At the DFT-LDA level, the (110) surface of GaMgSc in F$\bar{4}$3m, #216 (9.0 Å thick) (remark: doubtful: the gap is so narrow that the bands may be crossed or inverted) shows a calculated E$_{g}$^dir of 0.145 eV. According to HSE06@PBE, the (010) surface of AlAs$_{2}$Ga$_{2}$P in Imm2, #44 (4.0 Å thick) has a calculated E$_{g}$^dir of 2.484 eV. At the HISS level, the (100) surface of Cd$_{2}$InNaS$_{4}$ in I$\bar{4}$2m, #121 (9.0 Å thick) shows a calculated E$_{g}$^dir of 2.871 eV. According to HSE06 hybrid DFT, the (11-20) surface of Ga5N2As2Sb in R3m (7.4 Å film) has a calculated E$_{g}$^dir of 1.753 eV.